DFT results

Ga5Al2As7 in Imm2, No. 44, V_Ga[0] (site 1 of 3), 28-atom supercell by DFT (PBEsol) (remark: doubtful) → net spin moment of the cell 0.158 μB, largest spin moment on one atom 0.028 μB
YInSe3 in P21/m, (010) surface, 8.3 Å film by HSE12 → ionization potential 6.61 eV
PdAg5Sn2 in P3m1, neutral Sn vacancy (next to 3 Ag, 3 Pd and 6 Sn), 32-atom cell, from the pure elements by DFT (PBEsol) → formation energy 0.55 eV
Be12Au in I4/mmm, No. 139, V_Be[0] (site 2 of 3), 52-atom supercell by v2-sregTM → density of states within about 0.4 eV of the Fermi level 0.216 states/eV per atom
AgPd5Al in P1, No. 1 by WC → density of states within about 0.4 eV of the Fermi level 0.666 states/eV per atom
Ga4PAs2Sb in Amm2, No. 38 by DFT (r2SCAN) → calculated gap between filled and empty levels 0.177 eV
germanium phosphide in R-3m, No. 166 by r2SCAN+D3(BJ) → formation energy 0.00 eV per atom [experiment: GeP (C2/m): formation enthalpy -21 kJ/mol (298.15 K)]
InGa3Al2P6 in C2, No. 5, (100)-oriented surface, 17.6 Å thin film by r2SCAN+D3(BJ)-ATM → calculated smallest direct gap 1.388 eV